Relaxed structures from a DFT study of these cases:
- a Ga dangling bond (backed by three N) with added OH near the interface of Si3N4 on the polar faces of GaN
- a Ga dangling bond (backed by three N) near the interface of Si3N4 on the polar faces of GaN

They can include metastable forms and reference structures, such as a clean host or a free molecule. Learned potentials proposed many of the starting structures, and made any amorphous part.

A periodic cell (Ga75H21N146OSi50), relaxed in r2SCAN:
293
Lattice="11.4786 0 0 -0.4415 11.4701 0 -0.2932 -0.2245 23.9293" pbc="T T T"
H 7.23 10.313 0.024
N 10.153 1.243 0.475
N 0.03 6.631 0.54
N 9.179 4.417 0.688
N 6.993 1.971 0.808
N 3.842 2.718 0.843
N 0.76 3.569 0.845
N 6.124 4.984 0.76
N 2.163 8.859 0.827
N 10.533 9.641 0.78
N 4.302 11.096 0.786
N 1.682 0.437 0.855
N 3.053 5.776 0.87
N 8.298 7.36 0.916
N 5.259 8.08 0.89
N 7.413 10.408 1.013
Ga 8.737 2.508 1.253
Ga 10.13 7.84 1.332
Ga 9.226 10.975 1.316
Ga 6.525 0.276 1.446
Ga 0.4 1.685 1.365
Ga 5.689 3.176 1.404
Ga 10.947 4.88 1.414
Ga 4.748 6.263 1.406
Ga 1.777 7.03 1.356
Ga 0.836 10.183 1.378
Ga 3.373 0.904 1.451
Ga 2.579 4.084 1.462
Ga 7.838 5.567 1.451
Ga 6.995 8.617 1.548
Ga 3.913 9.341 1.484
N 0.35 1.738 3.346
N 8.79 2.503 3.276
N 10.961 4.828 3.34
N 1.686 7.085 3.348
N 10.099 7.841 3.302
N 9.214 10.933 3.3
N 6.527 0.193 3.402
N 3.469 0.944 3.407
N 5.648 3.258 3.369
N 2.564 3.997 3.409
N 7.868 5.547 3.376
N 4.809 6.312 3.381
N 3.904 9.358 3.408
N 0.809 10.117 3.359
N 6.996 8.607 3.456
Ga 1.676 0.444 3.98
Ga 10.084 1.232 3.988
Ga 7.006 1.992 3.952
Ga 3.896 2.729 4.021
Ga 0.796 3.506 3.994
Ga 9.204 4.266 3.975
Ga 6.096 5.026 4.013
Ga 3.019 5.802 3.972
Ga -0.059 6.598 4.007
Ga 8.346 7.331 4.006
Ga 5.224 8.078 4.048
Ga 2.116 8.855 4.011
Ga 10.524 9.639 3.965
Ga 7.449 10.421 3.998
Ga 4.338 11.15 4.048
N 6.997 1.975 5.928
N 9.206 4.265 5.931
N 3.015 5.793 5.943
N 10.52 9.633 5.93
N 1.679 0.444 5.962
N 10.083 1.211 5.96
N 3.894 2.731 5.976
N 0.8 3.498 5.957
N 6.107 5.021 5.958
N -0.074 6.571 5.959
N 8.336 7.333 5.952
N 5.22 8.082 5.986
N 2.123 8.861 5.964
N 7.444 10.4 5.953
N 4.336 11.145 5.994
Ga 6.552 0.195 6.589
Ga 3.442 0.951 6.608
Ga 0.37 1.718 6.615
Ga 8.75 2.484 6.573
Ga 5.666 3.233 6.584
Ga 2.57 4.012 6.588
Ga 10.969 4.779 6.58
Ga 7.875 5.543 6.556
Ga 4.777 6.287 6.592
Ga 1.705 7.071 6.585
Ga 10.094 7.864 6.594
Ga 6.996 8.611 6.569
Ga 3.888 9.356 6.602
Ga 0.801 10.132 6.606
Ga 9.205 10.893 6.597
N 8.74 2.484 8.531
N 5.656 3.222 8.538
N 10.981 4.774 8.539
N 7.87 5.548 8.496
N 4.781 6.267 8.543
N 1.71 7.064 8.531
N 10.1 7.884 8.548
N 6.988 8.605 8.516
N 3.884 9.334 8.543
N 6.54 0.174 8.553
N 3.443 0.946 8.568
N 0.374 1.706 8.61
N 2.568 3.999 8.553
N 0.807 10.119 8.581
N 9.2 10.882 8.561
Ga 9.192 4.287 9.12
Ga -0.061 6.584 9.133
Ga 8.325 7.334 9.118
Ga 5.226 8.06 9.136
Ga 1.712 0.404 9.246
Ga 10.049 1.201 9.159
Ga 6.974 1.959 9.179
Ga 3.89 2.732 9.205
Ga 0.824 3.509 9.213
Ga 6.122 4.999 9.156
Ga 3.009 5.78 9.194
Ga 2.129 8.833 9.215
Ga 7.429 10.373 9.184
Ga 4.315 11.114 9.166
Ga 10.535 9.658 9.278
N 9.189 4.321 11.046
N 8.338 7.35 11.034
N 10.013 1.21 11.117
N 6.973 1.935 11.148
N 6.139 4.96 11.111
N 3 5.764 11.142
N -0.065 6.605 11.055
N 5.237 8.017 11.071
N 4.268 11.06 11.102
N 1.705 0.389 11.245
N 3.886 2.731 11.159
N 2.14 8.796 11.171
N 7.411 10.366 11.153
N 0.811 3.499 11.254
N 10.542 9.719 11.311
Ga 0.31 1.669 11.604
Ga 6.461 0.13 11.721
Ga 8.738 2.554 11.685
Ga 10.94 4.851 11.655
Ga 7.865 5.602 11.731
Ga 4.793 6.225 11.708
Ga 10.084 7.87 11.727
Ga 6.988 8.556 11.704
Ga 3.492 0.933 11.841
Ga 5.655 3.194 11.776
Ga 1.674 7.013 11.814
Ga 3.925 9.249 11.755
Ga 2.609 4.021 11.929
Ga 9.103 10.958 11.882
Ga 0.915 10.044 12.016
H 3.681 1.075 13.41
O 0.229 1.139 13.511
N 8.934 2.925 13.531
N 6.082 -0.01 13.554
H 1.207 0.999 13.612
N 10.808 5.163 13.608
N 8.111 5.749 13.646
N 5.009 6.066 13.602
N 10.012 7.792 13.621
N 6.989 8.24 13.588
N 1.422 7.039 13.734
N 4.072 8.628 13.739
N 2.933 4.221 13.81
N 8.996 -0.054 13.906
N 5.574 3.11 13.864
N 1.575 9.7 13.941
H 0.049 4.562 13.992
H 6.547 3.37 14.071
Si 9.158 4.531 14.106
H 4.254 9.564 14.135
Si 8.417 7.402 14.163
Si 5.507 7.571 14.206
H 0.371 2.952 14.266
Si -0.204 6.82 14.274
Si 4.55 4.618 14.366
Si 2.401 8.253 14.477
H 9.293 10.923 14.464
Si 5.616 1.317 14.611
Si 6.941 11.138 14.618
Si 8.806 1.687 14.694
N 0.592 3.202 15.225
N 1.824 0.707 15.283
Si 0.094 1.004 15.294
N 7.257 1.35 15.284
Si 2.216 3.837 15.307
Si 1.022 10.494 15.287
N 10.792 10.789 15.577
N 10.117 1.762 15.808
N 9.213 4.274 15.772
N 4.714 0.436 15.938
N 3.443 2.712 15.86
N 5.697 7.633 15.915
N 8.49 7.871 15.852
N 6.595 10.15 15.933
N -0.374 6.781 16.008
N 4.706 4.837 16.09
Si 10.582 3.356 16.233
N 2.794 8.028 16.175
Si 3.11 1.141 16.31
H 9.091 5.086 16.369
N 1.94 5.199 16.396
Si 7.05 8.57 16.455
Si 9.855 7.663 16.898
Si 4.369 7.919 16.909
N 1.302 10.077 16.924
Si 4.57 3.353 17.009
Si 5.299 10.839 16.953
H 6.463 2.07 17.096
Si 3.436 5.383 17.211
Si 0.488 5.724 17.151
Si -0.374 10.488 17.298
N 4.247 9.559 17.537
N 11.078 4.158 17.627
Si 2.497 9.179 17.631
N 5.721 2.364 17.734
H 6.848 6.048 17.828
N 10.332 9.058 17.846
N 2.519 1.349 17.898
N 9.435 6.47 18.063
N 4.055 6.687 18.104
N 6.852 0.103 18.191
H 1.673 0.796 18.158
N 3.503 3.995 18.209
N 7.091 8.761 18.162
N 0.029 0.295 18.344
N 0.627 6.75 18.563
Si 7.97 6.013 18.781
Si 2.671 2.699 18.928
Si 7.385 10.355 18.906
Si 10.073 3.865 19.078
Si 5.91 1.272 19.169
N 9.647 2.2 19.203
N 8.38 4.45 19.347
H 8.646 2.178 19.36
Si 10.592 6.526 19.361
N 2.105 8.849 19.356
Si 10.385 0.667 19.508
Si 10.176 9.354 19.591
N 8.959 10.669 19.562
Si 6.508 8.115 19.726
Si 4.278 6.269 19.828
Si 1.613 7.261 19.944
N 4.992 -0.086 19.971
N 1.331 3.011 19.997
N 3.875 2.263 20.064
N 10.957 4.988 20.064
N 5.436 4.898 20.167
N 7.523 6.862 20.241
N 2.573 5.85 20.274
N 9.919 7.808 20.262
N 4.901 7.904 20.28
N 6.634 9.738 20.333
N 6.442 2.485 20.371
Si 7.116 4.082 20.435
N 2.159 0.314 20.552
Si 1.143 4.644 20.618
Si 1.716 10.065 20.613
Si 4.916 3.352 20.747
N -0.008 9.841 20.708
Si 3.787 0.727 20.801
Si 4.793 9.723 20.823
Si 1.132 1.572 21.085
N 10.998 0.905 21.243
H -0.372 10.655 21.216
Si 8.733 7.401 21.441
H 0.189 8.239 21.512
N 0.708 7.353 21.553
N 3.154 9.864 21.697
Si 7.28 10.094 21.92
N 8.364 0.29 22.177
N 7.363 4.328 22.178
N 0.783 4.824 22.327
N 9.562 6.039 22.346
N 8.227 8.747 22.326
N 4.516 3.631 22.401
N 5.547 10.139 22.426
H 7.56 0.819 22.535
N 4.101 0.944 22.479
Si 9.81 1.259 22.538
N 10.119 3.044 22.54
N 1.687 2.3 22.56
H 5.468 6.124 22.565
Si -0.154 6.235 22.635
Si 8.973 4.413 22.834
Si 5.78 4.728 22.935
Si 3.432 2.402 23.049
Si 0.384 3.351 23.048
Si 4.064 10.825 22.962
H 1.929 8.635 23.734
H 10.166 9.402 23.687
H 7.953 7.292 23.832
H 5.004 7.913 23.799

A periodic cell (Ga75H21N146OSi50), relaxed in r2SCAN:
293
Lattice="11.4786 0 0 -0.4415 11.4701 0 -0.2932 -0.2245 23.9293" pbc="T T T"
H 7.244 10.301 0.021
N 10.16 1.232 0.444
N 0.033 6.63 0.546
N 9.184 4.405 0.688
N 1.686 0.433 0.84
N 6.994 1.967 0.795
N 3.839 2.714 0.841
N 0.762 3.567 0.839
N 6.134 4.983 0.767
N 2.168 8.857 0.826
N 10.539 9.636 0.779
N 4.303 11.091 0.783
N 3.059 5.777 0.863
N 8.304 7.356 0.925
N 5.265 8.079 0.89
N 7.418 10.404 1.009
Ga 8.739 2.499 1.248
Ga 10.135 7.84 1.344
Ga 9.233 10.973 1.312
Ga 6.529 0.274 1.443
Ga 0.403 1.679 1.356
Ga 5.692 3.173 1.405
Ga 10.951 4.876 1.418
Ga 4.753 6.263 1.411
Ga 1.785 7.03 1.361
Ga 0.842 10.182 1.38
Ga 3.373 0.901 1.452
Ga 2.584 4.087 1.462
Ga 7.847 5.562 1.459
Ga 3.918 9.338 1.489
Ga 6.999 8.615 1.555
N 0.357 1.742 3.334
N 8.797 2.506 3.267
N 10.968 4.834 3.338
N 1.693 7.091 3.347
N 10.106 7.847 3.306
N 9.221 10.938 3.292
N 6.534 0.197 3.396
N 3.475 0.948 3.402
N 5.655 3.262 3.365
N 2.571 4.004 3.405
N 7.875 5.552 3.378
N 4.816 6.318 3.381
N 3.911 9.364 3.408
N 0.816 10.123 3.355
N 7.003 8.613 3.459
Ga 1.683 0.45 3.981
Ga 10.092 1.237 3.985
Ga 7.012 1.996 3.953
Ga 3.902 2.735 4.021
Ga 0.803 3.51 3.993
Ga 9.211 4.269 3.976
Ga 6.103 5.031 4.017
Ga 3.026 5.809 3.978
Ga -0.051 6.604 4.011
Ga 8.352 7.337 4.014
Ga 2.123 8.862 4.016
Ga 10.532 9.646 3.967
Ga 7.456 10.428 3.999
Ga 4.346 11.157 4.05
Ga 5.23 8.084 4.055
N 7.005 1.987 5.923
N 0.81 3.512 5.949
N 9.214 4.278 5.926
N 3.024 5.808 5.942
N 10.53 9.646 5.927
N 1.69 0.456 5.955
N 10.092 1.224 5.951
N 3.904 2.744 5.97
N 6.116 5.034 5.959
N -0.065 6.585 5.958
N 8.344 7.346 5.955
N 5.228 8.096 5.989
N 2.132 8.874 5.964
N 7.453 10.414 5.951
N 4.346 11.158 5.993
Ga 6.562 0.208 6.594
Ga 3.452 0.966 6.609
Ga 0.381 1.732 6.612
Ga 8.759 2.497 6.571
Ga 5.674 3.245 6.587
Ga 2.581 4.026 6.588
Ga 10.978 4.792 6.581
Ga 7.885 5.555 6.561
Ga 4.785 6.301 6.597
Ga 1.714 7.086 6.59
Ga 10.104 7.879 6.598
Ga 7.005 8.626 6.575
Ga 3.896 9.371 6.609
Ga 0.809 10.147 6.609
Ga 9.216 10.907 6.597
N 8.75 2.505 8.521
N 5.667 3.239 8.539
N 2.585 4.023 8.545
N 10.989 4.796 8.532
N 7.881 5.568 8.499
N 4.79 6.29 8.544
N 1.719 7.088 8.533
N 10.111 7.907 8.549
N 6.998 8.629 8.519
N 3.893 9.357 8.549
N 6.553 0.194 8.557
N 3.457 0.968 8.563
N 0.391 1.728 8.59
N 0.818 10.141 8.58
N 9.214 10.901 8.554
Ga 9.205 4.302 9.124
Ga -0.053 6.604 9.137
Ga 8.336 7.356 9.121
Ga 5.236 8.084 9.14
Ga 1.724 0.431 9.247
Ga 10.068 1.225 9.153
Ga 6.99 1.98 9.183
Ga 3.899 2.753 9.211
Ga 0.839 3.529 9.209
Ga 6.13 5.019 9.155
Ga 3.016 5.802 9.198
Ga 2.136 8.858 9.223
Ga 7.447 10.397 9.191
Ga 4.325 11.14 9.172
Ga 10.547 9.682 9.282
N 8.348 7.376 11.036
N 10.042 1.245 11.081
N 9.199 4.337 11.052
N 6.144 4.986 11.106
N 3.007 5.801 11.145
N -0.058 6.634 11.057
N 5.249 8.048 11.076
N 4.285 11.092 11.108
N 1.746 0.412 11.232
N 6.987 1.961 11.154
N 3.896 2.759 11.167
N 0.839 3.541 11.206
N 2.146 8.834 11.18
N 7.439 10.396 11.162
N 10.558 9.747 11.318
Ga 10.964 4.866 11.649
Ga 6.481 0.152 11.72
Ga 0.381 1.699 11.651
Ga 8.763 2.561 11.685
Ga 7.873 5.622 11.715
Ga 4.799 6.252 11.706
Ga 10.094 7.899 11.734
Ga 7.003 8.587 11.706
Ga 5.666 3.221 11.777
Ga 1.677 7.051 11.818
Ga 3.933 9.281 11.752
Ga 3.504 0.964 11.855
Ga 2.607 4.053 11.928
Ga 9.14 11.014 11.877
Ga 0.927 10.105 12.021
H 3.768 1.121 13.443
O 0.03 1.403 13.422
N 6.088 -0.009 13.549
H 10.654 1.857 13.467
N 8.975 2.914 13.558
N 10.809 5.175 13.587
N 8.089 5.753 13.631
N 5.007 6.093 13.602
N 9.998 7.798 13.63
N 6.984 8.262 13.592
N 1.403 7.121 13.74
N 4.06 8.675 13.743
N 2.94 4.263 13.807
N 5.567 3.13 13.86
N 8.994 -0.007 13.955
H -0.003 4.505 14.008
N 1.567 9.812 13.959
H 6.536 3.377 14.096
Si 9.164 4.555 14.082
H 4.265 9.612 14.126
Si 8.401 7.402 14.152
Si 5.493 7.6 14.197
Si -0.213 6.821 14.269
Si 4.547 4.642 14.359
H 0.486 2.59 14.5
Si 2.383 8.332 14.483
H 9.306 10.971 14.489
Si 5.562 1.316 14.577
Si 6.937 11.165 14.626
Si 8.795 1.706 14.764
N 0.555 3.368 15.183
N 7.215 1.369 15.296
Si 2.169 3.887 15.283
Si 0.888 10.592 15.255
N 1.536 0.782 15.557
N 9.204 4.311 15.748
N 10.663 10.637 15.68
N 4.645 0.436 15.914
N 3.375 2.721 15.856
N 5.693 7.636 15.908
N 8.467 7.845 15.857
N 6.577 10.159 15.931
N 10.066 1.825 15.956
N -0.389 6.774 16.018
N 4.708 4.822 16.09
Si 10.615 3.443 16.191
N 2.808 8.028 16.168
Si -0.106 0.797 16.278
Si 3.024 1.162 16.309
H 9.032 5.101 16.356
N 1.954 5.245 16.406
Si 7.037 8.575 16.445
Si 9.804 7.574 16.901
Si 4.375 7.915 16.905
N 1.275 9.99 16.893
Si 5.264 10.848 16.928
Si 4.54 3.332 16.988
H 6.412 2.038 17.064
Si 3.448 5.383 17.208
Si 0.5 5.74 17.16
Si -0.371 10.187 17.299
N 4.244 9.562 17.54
N 11.066 4.205 17.626
Si 2.504 9.15 17.606
N 5.695 2.346 17.726
H 6.809 6.034 17.844
N 10.293 8.906 17.943
N -0.142 0.304 18.01
N 2.602 1.341 17.955
N 9.395 6.425 18.093
N 4.066 6.687 18.106
N 6.855 0.106 18.176
N 3.5 3.992 18.205
N 7.086 8.755 18.157
H 2.013 0.618 18.342
H 8.758 2.127 18.637
N 0.604 6.739 18.594
Si 7.926 5.981 18.8
Si 2.672 2.726 18.95
Si 7.374 10.348 18.885
N 9.642 2.195 19.135
Si 10.062 3.876 19.064
Si 5.921 1.263 19.156
N 8.354 4.416 19.342
N 2.108 8.839 19.344
Si 10.365 0.673 19.423
Si 10.565 6.503 19.376
N 8.979 10.661 19.511
Si 10.11 9.286 19.647
Si 6.501 8.115 19.724
Si 4.277 6.267 19.831
Si 1.604 7.259 19.949
N 4.978 -0.069 19.958
N 1.291 3.02 19.97
N 3.802 2.302 20.145
N 10.926 4.971 20.086
N 5.429 4.894 20.174
N 2.565 5.851 20.278
N 7.499 6.851 20.253
N 9.9 7.762 20.323
N 4.894 7.914 20.279
N 6.639 9.744 20.321
N 6.398 2.464 20.375
Si 7.116 4.027 20.442
N 2.142 0.31 20.521
Si 1.123 4.646 20.619
N -0.028 9.88 20.602
Si 1.718 10.056 20.589
Si 3.775 0.736 20.802
Si 4.896 3.362 20.765
Si 4.781 9.729 20.808
N 10.989 0.927 21.142
Si 1.129 1.59 21.061
H -0.388 10.692 21.118
Si 8.695 7.365 21.475
H 0.165 8.227 21.527
N 0.705 7.363 21.57
N 3.139 9.869 21.682
Si 7.261 10.088 21.92
N 8.363 0.279 22.15
N 7.365 4.295 22.179
N 0.775 4.825 22.328
N 8.206 8.74 22.325
N 4.521 3.634 22.424
N 9.547 6.022 22.369
N 5.532 10.141 22.409
H 7.562 0.819 22.502
N 4.08 0.934 22.479
Si 9.804 1.254 22.5
N 1.676 2.297 22.543
N 10.121 3.03 22.523
H 5.5 6.12 22.567
Si -0.163 6.234 22.653
Si 8.97 4.392 22.84
Si 5.79 4.721 22.946
Si 3.429 2.402 23.049
Si 0.381 3.348 23.046
Si 4.052 10.822 22.962
H 1.934 8.63 23.734
H 10.174 9.395 23.687
H 7.956 7.286 23.843
H 5.011 7.91 23.8

A periodic cell (Ga75H21N146OSi50), relaxed in r2SCAN:
293
Lattice="11.4786 0 0 -0.4415 11.4701 0 -0.2932 -0.2245 23.9293" pbc="T T T"
H 7.243 10.296 0.022
N 10.161 1.227 0.447
N 0.033 6.624 0.546
N 9.184 4.399 0.689
N 1.687 0.428 0.839
N 6.994 1.962 0.795
N 3.84 2.71 0.842
N 0.763 3.561 0.84
N 6.133 4.977 0.766
N 2.169 8.852 0.827
N 10.54 9.631 0.78
N 4.304 11.087 0.784
N 3.059 5.772 0.862
N 8.305 7.351 0.926
N 5.266 8.074 0.891
N 7.418 10.399 1.011
Ga 8.738 2.495 1.252
Ga 10.135 7.835 1.346
Ga 9.233 10.967 1.315
Ga 6.531 0.27 1.446
Ga 0.404 1.674 1.359
Ga 5.693 3.168 1.407
Ga 10.951 4.87 1.42
Ga 4.753 6.258 1.413
Ga 1.786 7.025 1.363
Ga 0.843 10.178 1.382
Ga 3.373 0.897 1.454
Ga 2.584 4.083 1.464
Ga 7.847 5.557 1.46
Ga 3.918 9.333 1.49
Ga 6.999 8.61 1.557
N 0.357 1.738 3.335
N 8.797 2.501 3.268
N 10.968 4.83 3.339
N 1.694 7.086 3.347
N 10.107 7.842 3.307
N 9.221 10.934 3.293
N 6.535 0.193 3.397
N 3.475 0.944 3.403
N 5.656 3.258 3.366
N 2.571 4 3.405
N 7.875 5.547 3.379
N 4.816 6.314 3.382
N 3.912 9.359 3.408
N 0.816 10.119 3.356
N 7.003 8.609 3.461
Ga 1.683 0.446 3.983
Ga 10.092 1.233 3.987
Ga 7.013 1.993 3.956
Ga 3.903 2.732 4.023
Ga 0.804 3.507 3.994
Ga 9.211 4.265 3.979
Ga 6.103 5.027 4.019
Ga 3.026 5.804 3.981
Ga -0.05 6.6 4.013
Ga 8.352 7.332 4.015
Ga 2.124 8.857 4.016
Ga 10.531 9.642 3.969
Ga 7.457 10.424 4.002
Ga 5.231 8.079 4.056
Ga 4.346 11.152 4.051
N 7.006 1.984 5.926
N 0.81 3.509 5.949
N 9.215 4.274 5.929
N 3.024 5.804 5.945
N 10.528 9.642 5.927
N 1.689 0.453 5.955
N 10.092 1.22 5.951
N 3.905 2.742 5.971
N 6.116 5.03 5.96
N -0.065 6.582 5.959
N 8.344 7.342 5.956
N 5.229 8.092 5.99
N 2.133 8.87 5.963
N 7.454 10.41 5.953
N 4.347 11.154 5.993
Ga 6.563 0.205 6.596
Ga 3.453 0.963 6.608
Ga 0.38 1.729 6.613
Ga 8.761 2.492 6.577
Ga 5.675 3.241 6.589
Ga 2.58 4.022 6.592
Ga 10.979 4.788 6.584
Ga 7.884 5.552 6.563
Ga 4.785 6.297 6.599
Ga 1.714 7.082 6.592
Ga 10.104 7.875 6.599
Ga 7.005 8.623 6.577
Ga 3.896 9.367 6.61
Ga 0.809 10.143 6.608
Ga 9.216 10.905 6.601
N 8.754 2.501 8.526
N 5.669 3.236 8.54
N 10.991 4.792 8.536
N 7.88 5.565 8.5
N 4.79 6.287 8.546
N 1.719 7.085 8.535
N 10.11 7.903 8.549
N 6.998 8.627 8.521
N 3.893 9.353 8.549
N 6.554 0.192 8.557
N 3.459 0.965 8.559
N 0.389 1.727 8.588
N 2.582 4.018 8.55
N 0.817 10.135 8.574
N 9.215 10.902 8.559
Ga 9.205 4.3 9.126
Ga -0.053 6.601 9.138
Ga 8.336 7.353 9.122
Ga 5.236 8.08 9.142
Ga 1.721 0.428 9.238
Ga 10.073 1.224 9.166
Ga 6.994 1.978 9.187
Ga 3.9 2.748 9.21
Ga 0.836 3.522 9.219
Ga 6.13 5.015 9.158
Ga 3.016 5.798 9.199
Ga 2.135 8.856 9.223
Ga 7.448 10.396 9.194
Ga 4.326 11.137 9.172
Ga 10.547 9.679 9.281
N 9.199 4.34 11.05
N 8.346 7.376 11.037
N 10.047 1.245 11.1
N 6.143 4.982 11.11
N 3.006 5.798 11.146
N -0.059 6.634 11.058
N 5.248 8.044 11.078
N 4.289 11.089 11.107
N 1.737 0.409 11.202
N 6.995 1.96 11.156
N 3.898 2.754 11.165
N 0.831 3.534 11.223
N 2.145 8.833 11.182
N 7.44 10.397 11.163
N 10.555 9.744 11.313
Ga 6.482 0.155 11.721
Ga 0.362 1.695 11.682
Ga 8.776 2.566 11.7
Ga 10.959 4.867 11.654
Ga 7.872 5.622 11.717
Ga 4.798 6.248 11.707
Ga 10.093 7.899 11.734
Ga 7.002 8.589 11.706
Ga 3.933 9.28 11.749
Ga 3.489 0.955 11.843
Ga 5.668 3.212 11.774
Ga 1.676 7.049 11.818
Ga 2.607 4.047 11.923
Ga 9.144 11.012 11.885
Ga 0.921 10.111 12.007
H 3.654 1.078 13.422
O 0.127 1.274 13.437
N 6.102 0.003 13.555
N 8.948 2.942 13.555
N 10.792 5.195 13.587
N 8.082 5.769 13.634
N 5.006 6.09 13.605
N 9.998 7.816 13.632
N 6.983 8.273 13.595
N 1.404 7.114 13.742
N 4.06 8.672 13.745
N 2.942 4.257 13.803
N 9.022 -0.023 13.934
H 0.955 1.109 13.933
N 5.577 3.121 13.875
H -0.016 4.534 14.01
N 1.56 9.8 13.972
H 6.549 3.381 14.086
Si 9.149 4.564 14.086
H 4.263 9.609 14.128
Si 8.402 7.412 14.151
Si 5.496 7.598 14.197
Si -0.218 6.83 14.268
H 0.35 2.686 14.429
Si 4.547 4.637 14.361
Si 2.385 8.323 14.484
H 9.335 10.957 14.466
Si 5.637 1.331 14.603
Si 6.964 11.158 14.622
Si 8.862 1.695 14.711
N 0.529 3.392 15.159
N 7.279 1.361 15.291
Si 2.156 3.885 15.27
Si 0.889 10.553 15.284
N 1.543 0.765 15.54
N 10.667 10.628 15.707
N 9.198 4.323 15.754
N 4.673 0.452 15.914
N 3.36 2.723 15.855
N 5.696 7.633 15.908
N 8.471 7.847 15.86
N 6.589 10.158 15.931
N 10.078 1.825 15.959
N -0.387 6.781 16.02
N 4.704 4.82 16.091
Si 10.602 3.45 16.191
N 2.807 8.025 16.173
Si -0.115 0.789 16.302
Si 3.043 1.158 16.298
H 9.034 5.113 16.363
N 1.947 5.237 16.402
Si 7.04 8.573 16.447
Si 9.805 7.574 16.905
Si 4.378 7.911 16.903
N 1.283 9.995 16.92
Si 5.278 10.848 16.927
Si 4.535 3.331 16.986
H 6.43 2.059 17.076
Si 3.441 5.38 17.206
Si 0.497 5.738 17.159
Si -0.366 10.184 17.326
N 4.25 9.561 17.534
N 11.068 4.199 17.627
Si 2.515 9.142 17.617
N 5.696 2.353 17.727
H 6.811 6.032 17.845
N 2.606 1.332 17.943
N -0.137 0.304 18.026
N 10.296 8.9 17.957
N 9.397 6.423 18.096
N 4.062 6.684 18.106
N 6.858 0.107 18.179
N 3.493 3.989 18.204
N 7.088 8.754 18.159
H 2.061 0.59 18.354
H 8.765 2.12 18.629
N 0.606 6.734 18.596
Si 7.927 5.977 18.802
Si 2.671 2.717 18.944
Si 7.375 10.346 18.889
N 9.642 2.19 19.14
Si 10.062 3.872 19.066
Si 5.918 1.261 19.157
N 8.355 4.412 19.342
Si 10.363 0.672 19.437
Si 10.567 6.498 19.38
N 2.113 8.832 19.351
N 8.98 10.658 19.518
Si 6.503 8.111 19.726
Si 10.109 9.28 19.661
Si 4.278 6.261 19.83
N 4.978 -0.077 19.957
N 1.294 3.012 19.969
Si 1.606 7.252 19.952
N 3.809 2.291 20.134
N 10.928 4.965 20.087
N 5.43 4.888 20.171
N 2.567 5.844 20.28
N 7.5 6.847 20.255
N 9.902 7.754 20.331
N 4.896 7.909 20.278
N 6.641 9.74 20.324
N 6.4 2.459 20.376
Si 7.117 4.022 20.442
N 2.144 0.304 20.518
Si 1.125 4.639 20.619
N -0.026 9.874 20.61
Si 1.72 10.049 20.595
Si 3.777 0.729 20.802
Si 4.896 3.356 20.762
Si 4.782 9.723 20.811
N 10.991 0.922 21.148
Si 1.132 1.584 21.062
H -0.384 10.688 21.126
Si 8.694 7.357 21.479
H 0.169 8.221 21.532
N 0.708 7.355 21.572
N 3.141 9.864 21.686
Si 7.262 10.083 21.923
N 8.364 0.274 22.153
N 7.365 4.29 22.18
N 0.776 4.818 22.328
N 8.207 8.735 22.327
N 4.519 3.629 22.42
N 9.547 6.014 22.371
N 5.532 10.136 22.411
H 7.564 0.813 22.506
N 4.081 0.93 22.478
Si 9.804 1.249 22.507
N 1.677 2.291 22.543
N 10.122 3.024 22.525
H 5.499 6.113 22.565
Si -0.161 6.226 22.655
Si 8.97 4.385 22.842
Si 5.789 4.715 22.946
Si 3.43 2.397 23.05
Si 0.382 3.342 23.048
Si 4.054 10.818 22.965
H 1.934 8.625 23.735
H 10.174 9.39 23.688
H 7.956 7.281 23.845
H 5.011 7.905 23.8
